Simulation summary

1. amorphous multicomponent oxide with In, Ga and Zn cations in a mole ratio of 3:1:1, Ga atom (neighbours O at 1.87, 1.87, 1.93, 1.93 and 2.09 Å; nearest metal Zn at 2.92 Å), quenched structure 7, no defects: LAK ΔSCF on r2SCAN geometries (remark: not checked against measurements; a learned potential made the glass) core-level Ga 2p binding-energy shift (relative to its element's mean in the defect-free film) -0.27 eV
2. silicon-rich hydrogenated amorphous silicon nitride (SiN:H) with 13% H (modelled as Si52N56H16), one He atom, at one cell's bottleneck, in a ring of 9 Si and 5 N atoms, centred 1.33 Å from the nearest atom of the undisturbed glass, closest contact He to H 1.87 Å: PBE0-D3(BJ) on r2SCAN+rVV10 geometries (remark: not checked against measurements; the glass is a bond-switching model) barrier to permeation (highest point of the easiest path through the glass, relative to the free gas) 0.90 eV, barrier to diffusion (highest point of the easiest path through the glass, relative to the lowest site) 0.93 eV
3. hydroxylated monoclinic HfO2(-111), with 2.3 terminal OH and 2.3 bridging OH per nm², band of the bend of OH bonded to two Hf (the higher in wavenumber of 2 such; one mode per cell) at the reacting site before the step O-H* + AlMe3 → O-AlMe2* + CH4, 1.3 nm² cell: r2SCAN+rVV10 (remark: such values missed their lab check in r2SCAN+rVV10) harmonic wavenumber 1088 cm-1, harmonic wavenumber with D in place of H 789 cm-1
4. gaseous Co(MeCp)2, name: bis(methylcyclopentadienyl)cobalt: G0W0@ωB97X-D3(BJ)//ωB97X-D3(BJ) (remark: not checked against measurements) binding energy of occupied level 1 (counted from the highest, with levels of like energy grouped) 5.6 eV, binding energy of occupied level 2 (counted from the highest, with levels of like energy grouped) 6.9 eV, binding energy of occupied level 3 (counted from the highest, with levels of like energy grouped) 7.6 eV, binding energy of occupied level 4 (counted from the highest, with levels of like energy grouped) 7.9 eV, binding energy of occupied level 5 (counted from the highest, with levels of like energy grouped) 8.3 eV, binding energy of occupied level 6 (counted from the highest, with levels of like energy grouped) 8.4 eV
5. amorphous In-Ga-Zn oxide (In:Ga:Zn = 1:1:4), In atom (bonded to 5 O; 3.83 Å from the defect) at an O vacancy with one H 3.6 Å away (charge -1; as H on metal; the missing O was bonded to 2 In and 2 Zn; the metals nearest to the vacant site are In at 1.8 Å, In at 2.1 Å, Zn at 2.3 Å, Zn at 2.4 Å and In at 3.5 Å): DFT (r2SCAN) (remark: such values missed their lab check, which had only other elements; a learned potential made the glass; it may ionize in a larger cell; metals trap two of the electrons, and in HSE06 such forms are almost never as stable as charge +1) quadrupole coupling C_Q of ¹¹⁵In -200 MHz, field-gradient asymmetry η 0.27
6. one magnesium atom incorporated on the nickel sublattice of NiAl at 1.4 Å below the aluminum-terminated (100) face: rev-vdW-DF2 (remark: this method missed its lab check on pure metals) segregation energy (from the like site 4.3 Å deep, negative if this site is favored) -0.23 eV
7. monoclinic ZrO2 [P21/c], Se on O's site, charge +1, spin 1/2, on the O site with 3 Zr at a mean 2.09 Å, about C1 symmetry, nucleus: Zr with 6 O at 2.05 to 2.28 Å and 1 Se at 2.54 Å, 2.54 Å from the atom with the most spin: hybrid DFT (HSE06) (remark: this charge is never the stable one) net f spin on the atom (in its PAW sphere) 0.001 electrons
8. otherwise Cl-passivated Ge(001)-(2×1) surface, band of the antisymmetric deformation of SiH3 bonded to Ge (2 modes per cell) at the reacting site after the step SiH4(g) → SiH3* + H* (at the two atoms of one dimer (bare Ge and bare Ge)), 2.6 nm² surface cell: DFT-PBEsol (remark: not checked against measurements; the product may have lower forms) infrared intensity (per cell, field normal to the surface) 1.8 km/mol
9. CoSi2(111) with Si–Co–Si trilayer termination and 3.6 O atoms nm⁻² adsorbed on the initially clean surface, removal of one surface atom as CoO(g), 1.10 nm² supercell: r2SCAN+rVV10 (remark: not checked against measurements; a rebuilt layer, which a real surface needn't reach; an upper bound) removal energy (at the easiest site found, with any ligands taken from the surface) 8.38 eV
10. Al on Hf's site near the interface of amorphous HfO2 on amorphous Al2O3, 1.1 Å into the amorphous HfO2 from interface 2, at a site bonded to 6 O: hybrid DFT (HSE06) (remark: one site in one model; a metastable level; includes a wider rearrangement of the stack; involves a charge at which the stack's own anions bond to each other; not converged with the cell's size; this method missed its lab check) transition level above valence band of amorphous HfO2 (+1/0) 1.19 eV, transition level below conduction band of amorphous HfO2 (+1/0) 4.37 eV, transition level above valence band of amorphous Al2O3 (+1/0) 0.94 eV, transition level below conduction band of amorphous Al2O3 (+1/0) 4.50 eV
11. excess Re atom in non-crystalline Ta4N, initially placed in the largest voids and relaxed, averaged over sites: PBEsol on r2SCAN geometries (remark: not checked against measurements; a learned potential made the glass) solution energy (against bulk Re) -0.09 eV
12. Si2Cl6* splitting into 2 SiCl3* on Si-terminated NbSi2(10-12) precovered with 7.8 Cl per nm², supercell area of 1.53 nm²: harmonic transition-state theory on rev-vdW-DF2 (remark: this method missed its lab check on clean surfaces' barriers; the surface itself rearranges; counts from the reactant's rearranged layer; the top may be too high, as its layer is in a higher form than the reactant's; only an estimate, as no saddle converged; may be too fast, as any rise to the separated fragments isn't counted) log10 of the reaction probability per collision from the gas (300 °C, if the layer doesn't block it) -36.0
13. (100)-oriented Si0.5Ge0.5 with a 2×1 surface whose dimer atoms each carry one Cl, etch step (*Si)2SiCl2 → the surface without it + SiCl2(g) (SiCl2 leaving; once the site has reacted with 1 HCl), at the Si that starts bonded to Cl at 2.06, Cl at 2.07, Si at 2.36 and Si at 2.38 Å, whose 2.36 Å bond breaks, whose 2.38 Å bond breaks, 1.22 nm² cell: r2SCAN+rVV10 (remark: this method missed its lab check on desorption; includes the strain of a crowded layer; one random arrangement of the alloy; other bonds change too) reaction energy (to the separated products) 2.98 eV, desorption energy of the gaseous product 0.75 eV
14. Al3Ti [I4/mmm], free-standing 2.28 nm thick (112) film, D022 structure, 10 atomic layers: PBEsol on rescaled r2SCAN geometries (remark: this method missed its lab check on elements' work functions) work function 4.19 eV
15. O-deficient site (V_O) with added Cl close to the a-La2O3/a-SiO2 interface, in the amorphous La2O3, 0.5 Å away from interface 1: hybrid DFT (HSE06) (remark: one site in one model; shallow levels aren't counted; includes a wider rearrangement of the stack; its depth differs with its charge) stable charge with the Fermi level at the VBM of amorphous La2O3 1 e, stable charge with the Fermi level at the CBM of amorphous La2O3 -1 e
16. In_Ru in a-Ru72B28, averaged over sites: PBEsol on r2SCAN geometries (remark: the same calculation in r2SCAN missed its lab check; a learned potential made the glass; some hops differ from the host atom's; only 1 site gave a value; sites were chosen for an easy hop of the host's atom) activation energy of the vacancy hop relative to Ru's own (barrier difference less binding) -1.61 eV
17. O vacancy near the o-HfO2(100)/a-SiO2 interface, 4.6 Å from interface 2 in a-SiO2, coordinated by 2 Si: hybrid DFT (HSE06) (remark: one site in one model) net spin moment (charge state +2) 0.00 μB, shortest distance across the vacancy, Si-Si (charge state +2) 5.24 Å
18. Ti5Si3 [P63/mcm], dissolved Ca, rich limits set by the pure elements or spontaneous vacancies, ignoring other compounds: RPBE on r2SCAN geometries (remark: the same calculation in r2SCAN missed its lab check; this route is in doubt) equilibrium activation energy of diffusion by Ti vacancies, from its most stable site (Ti-rich) 5.18 eV, equilibrium activation energy of diffusion by Ti vacancies, from its most stable site (Si-rich) 3.98 eV
19. β-gallium oxide [C2/m, no. 12], Ca dopant on a Ga site (Ca_{Ga}), charge 0, spin 1/2, on the Ga site with 6 O at a mean 2.00 Å, about C1 symmetry, nucleus: Ca with 6 O at 2.14 to 2.32 Å, part of the defect, 2.32 Å from the atom with the most spin: DD-PBE0 on HSE06 geometries (remark: the isotropic part lacks core polarization) isotropic ⁴³Ca hyperfine coupling a 2.20 MHz, axial ⁴³Ca hyperfine coupling b (A∥ = a + 2b) -0.46 MHz
20. cyclo[C(CH3)(SiH)CHCHCHCH]* → cyclo[C(CH3)(Si)CHCHCHCH]* + H* over Si-terminated HfSi(210) in the b < c < a axis setting: harmonic transition-state theory on rev-vdW-DF2 (remark: this method missed its lab check on barriers) log10 of the forward rate constant in s⁻¹ (200 °C) 7.9, log10 of the forward rate constant in s⁻¹ (300 °C) 8.9, log10 of the forward rate constant in s⁻¹ (400 °C) 9.6, log10 of the backward rate constant in s⁻¹ (300 °C, per site at unit coverages) 10.7
21. titanium nitride [Fm-3m, no. 225], N adatom on the (100) surface, unreconstructed, with the step along [010], on the vicinal (501) surface with terraces 10.5 Å wide, one N per 8.4 Å of step, with N at the step, bonded to 1 N of the terrace, 1 Ti of the step's foot and 1 Ti of the terrace: DFT-PBEsol (remark: not checked against measurements; on a coarse k-mesh; may be a saddle) energy above its best site at the step 1.51 eV
22. O interstitial near the SiO2/4H-SiC(1-100) interface, 0.0 Å into the 4H-SiC from interface 2, bonded to 2 Si at charge +1, bonded to 2 Si at charge -2, Fermi level at the VBM of 4H-SiC, against O2 molecules: DFT (r2SCAN) (remark: one site in one model; its rebonding leaves an atom further out short of a bond; its depth differs with its charge; not checked against measurements) formation energy (charge -1) 2.16 eV
23. alpha-quartz silica, interstitial Na neighboring a Zr dopant on a Si site (Na_{i}–Zr_{Si}), charge 0, spin 1/2, about C1 symmetry, nucleus: O with 2 Si at 1.62 Å, 3.03 Å from the atom with the most spin: hybrid DFT (HSE06) (remark: this charge is never the stable one) principal ¹⁷O hyperfine value (smallest in size) -18.1 MHz, principal ¹⁷O hyperfine value (middle in size) -18.2 MHz, principal ¹⁷O hyperfine value (largest in size) -20.4 MHz, core-polarization part of the isotropic ¹⁷O hyperfine coupling 0.01 MHz
24. bare GaN(10-10) surface, ordered monolayer of the sulfonic acid C18H38O3S (R-SO3H → RSO3* + H*, R = octadecyl, H* on a surface anion), surface density 4.06 molecules per nm², 2 in each cell: rev-vdW-DF2 number of gauche bonds in the tails 0 per cell, mean number of bonds to the surface 1.5 per molecule, mean bond length from the molecule's O to the surface's Ga 1.97 Å
25. TiC [Fm-3m], P trapped at a vacancy of C, P next to 6 Ti, including the vacancy's formation, P taken from PH3 with release of H2, removed C referred to the pure element: DFT (r2SCAN) (remark: not checked against measurements) solution energy (without zero-point energy) 1.08 eV, solution energy (with zero-point energy) 0.92 eV
26. clean α-Al2O3(0001) surface, N atom (bonded to 2 C and Ta; one of 3 alike) of intact adsorbed Ta(NMe2)5, surface coverage 0.73 nm⁻²: PBEsol ΔSCF on r2SCAN+rVV10 geometries (remark: not checked against measurements; partly dissociated, with a bond stretched by over 18%; at best metastable, as a reacted form is lower) core-level N 1s binding-energy shift (relative to N bonded to 2 C and Ta in gaseous Ta(NMe2)5, a mean over 5 such atoms) 0.82 eV
27. AlN(10-10) with 1 ML of OH on Al and 1 ML of H on N (1 ML = one per top-layer atom of that element), surface Al atom (bonded to 3 N and O, and to F of the adsorbate; 1.6 Å below the adsorbate-free surface's top heavy atom) beside intact adsorbed WF6, surface coverage 1.08 nm⁻²: r2SCAN+rVV10 (remark: the surface is metastable, as it has a lower form; partly dissociated, with a bond stretched by over 18%; at best metastable, as a reacted form is lower; a bond of the surface opens) shortest bond length Al-N 1.89 Å, longest bond length Al-N 1.95 Å, bond length Al-O 2.06 Å, bond length Al-F (to the adsorbate) 1.80 Å
28. complex of one oxygen vacancy and 2 hydrogen atoms near the interface of Al2SiO5 on GaN(0001), interface 1, GaN (0001) (Ga face)/amorphous Al2SiO5, d = 0.8 Å into the Al2SiO5: hybrid DFT (HSE06) (remark: one site in one model; the passivant doesn't stay bonded at the defect; its depth differs with its charge) net spin moment (charge state +3) 1 μB, largest Hirshfeld spin of one atom, on Ga (charge state +3) 0.49 μB
29. Ti2AlN [P63/mmc, no. 194], vanadium interstitial migration: optB86b-vdW on r2SCAN geometries (remark: not checked against measurements) migration barrier (within the (001) plane) 0.39 eV, upper bound on the migration barrier (in all three dimensions) 5.24 eV, solution energy at the highest saddle (against bulk V) 3.56 eV
30. substitutional H on an O site in amorphous indium germanium oxide (In/Ge = 5/1), charge: +1, H–In bond: 1.71 Å, nearest O to H: 2.56 Å: DFT (r2SCAN) (remark: a learned potential made the glass; this method's wavenumbers just missed their lab check) highest harmonic wavenumber of H 1837 cm-1, Bader charge of H -0.34 e
31. a-Ga-Zn-O (cation ratio Ga:Zn = 1:2), Ga atom (bonded to 4 O at 1.82 to 1.88 Å), quenched structure 6, no defects: DFT (r2SCAN) (remark: such values missed their lab check; a learned potential made the glass) quadrupole coupling C_Q of ⁷¹Ga -7.3 MHz, field-gradient asymmetry η 0.34
32. OsAl [Pm-3m, no. 221], Rh diffusing by the vacancy mechanism, replacing aluminum, with an aluminum-site vacancy as its partner: PBEsol on r2SCAN geometries (remark: not checked against measurements; a lower, disordered structure isn't counted; an upper bound; activation energies built on it missed their lab check) migration barrier (in all three dimensions) 4.55 eV, top of the highest hop in which the guest moves (above the lowest guest-vacancy pair) 2.12 eV